crystal	space group	system	theory	net magnetization [μB per atom]
tetragonal NiPd2(001) slab	I4/mmm, #139	10.9 Å film	PBEsol	0.5